First-principles data

SiO2(101) (α-cristobalite, single SiOH: 4.9 nm⁻²), Al atom (in C2H6Al; bonded to 2 C, and to O of the surface) of the adsorbed product of the step O-SiMe3* + Al2Me6 → O-Al2Me5* + SiMe4 (earlier: SiMe3(NMe2) binds at O-H and loses NMe2 as HNMe2), at a coverage of 0.61/nm² | r2SCAN+rVV10 (remark: the product may have lower forms) | distance from Al to its nearest bonded C neighbour: 1.95 Å | largest bonded Al–C distance: 1.96 Å | Al–O bond length to the surface: 1.74 Å | z coordinate relative to the highest non-hydrogen atom of the slab without adsorbate: 1.3 Å